Compound  Space group  Case  Functional  Remark  Result
shcherbinaite (divanadium pentoxide)  -  (100) slab, d_slab = 3.5 Å  DFT-PBEsol  -  IP 7.65 eV
Hf4C2SiGe  P-6m2  (11-20) slab, d_slab = 8.1 Å  MACE-MPA-0 (machine-learned potential)  -  surface energy per unit area 1.96 J/m2
SrPtSb  P-6m2  (11-20) slab, d_slab = 6.8 Å  DFT (r2SCAN)  -  average nearest-neighbor distance ⟨dNN⟩ 2.821 Å; slab thickness d between the centres of the outermost atoms 4.856 Å; smallest interatomic separation 2.554 Å
Ca3Pd2  R-3  substitutional La impurity at the Ca site (La_Ca) (14-fold site), 1 out of 18  DFT (r2SCAN)  -  DOS within ~0.4 eV of EF 0.422 states/eV per atom
CuZrI6  C2  neutral missing I atom (V_I) (next to 1 Zr), 32-atom simulation cell  r2SCAN+D3(BJ)  -  mean radial displacement of the defect's first coordination shell (positive outward) 0.671 Å; maximum atomic displacement in the host lattice 0.679 Å
Pd3Ni3GeSi5  P4mm  substitutional Fe impurity at the Ni site (Fe_Ni) (site 2 of 3), 1 out of 12  DFT-PBEsol  -  DOS within ~0.4 eV of EF 0.267 states/eV per atom
Ti3NiS6  P-31c  Sn substituting for Ni, 1 in 4  DFT-PBEsol  -  DOS within ~0.4 eV of EF 0.424 states/eV per atom
zinc blende beryllium selenide  -  substitutional Bi impurity at the Be site (Bi_Be), 1 out of 27  OFR2  doubtful: it includes the strain energy of another functional's geometry  ΔE_sub 4.97 eV
V2OF4  P-1  neutral O self-interstitial (O_i), 28-atom simulation cell  HLE17  -  total spin magnetic moment of the cell 14 μ_B; maximum local spin moment 2.173 μ_B
half-Heusler ErPtSb  -  neutral missing Sb atom (V_Sb), 24-atom simulation cell  HSE12s  doubtful: the run may have ended in a false, metastable or unconverged electronic or spin state  DOS within ~0.4 eV of EF 0.303 states/eV per atom; spin polarisation near the Fermi level -58.74 %; total spin magnetic moment of the cell 22.2 μ_B
PtPd  P-6m2  neutral missing Pd atom (V_Pd), in the platinum-rich limit, using a cell of 36 atoms  hybrid DFT (HSE06)  doubtful: it includes the strain energy of another functional's geometry  energy of formation 0.82 eV
AuHgS  C2/m  -  PET-OMAD-S+D3(BJ) (machine-learned potential)  doubtful: it relaxed to a cell whose proportions differ from the given one's by over 8%  formation energy per atom -0.09 eV/atom
LaCoGe3  I4mm  -  DFT-PBEsol  -  DOS within ~0.4 eV of EF 0.384 states/eV per atom
AgInTe2  P3m1  (11-20) surface, 9.1 Å film  DFT (LDA)  -  electron affinity χ 4.52 eV
Ca2Zn3In  Cm  (010) surface, 4.5 Å film  hybrid DFT (HSE06)  -  workfunction 3.17 eV
Sn5Ge7  P2  neutral missing Ge atom (V_Ge) (site 1 of 4), 24-atom simulation cell  vdW-DF-C09  -  DOS within ~0.4 eV of EF 0.272 states/eV per atom
SrCu2AsSb  P4/nmm  (100) surface, 6.6 Å film  DFT (r2SCAN)  -  theoretical VBM–CBM gap 0.00 eV
Rh7Pt2  P-31m  (0001) slab, d_slab = 13.2 Å  DFT (r2SCAN)  -  DOS within ~0.2 eV of EF 1.517 states/eV per atom
Co6Al5Ge  Cmmm  -  hybrid DFT (HSE06)  -  DOS within ~0.4 eV of EF 0.298 states/eV per atom; spin polarisation near the Fermi level 5.67 %; maximum local spin moment 0.862 μ_B
Ca2Pb3As3O12Cl  P63/m  -  DFT (r2SCAN)  -  single-crystal elastic constant C44 20.86 GPa; ν (Hill average) 0.323; aggregate compressional wave velocity VP 4.160 km/s; transverse acoustic velocity vT in polycrystalline form 2.126 km/s; elastic Debye temperature θD 285.4 K
KFeCr2O8  C2/m  neutral Fe self-interstitial (Fe_i), 36-atom simulation cell  hybrid DFT (HSE06)  not the ground state  theoretical gap between the highest occupied and lowest unoccupied levels 0.665 eV; total spin magnetic moment of the cell 19 μ_B; maximum local spin moment 4.120 μ_B
Mg2ZnS2Se  Cmc21  -  PET-MAD-S 1.6+D3(BJ) (machine-learned potential)  -  mean atomic volume 22.4 Å³ per atom
Ca2IrRh3  R-3m  -  DFT (r2SCAN)  -  lattice parameter along the a axis 5.343 Å; cell parameter along the c axis 12.90 Å
TaMoS2Se2  -  P substituting for S (next to 2 Mo and 1 Ta) in a sheet, 1 in 12  hybrid DFT (HSE06)  -  ΔE_sub 1.61 eV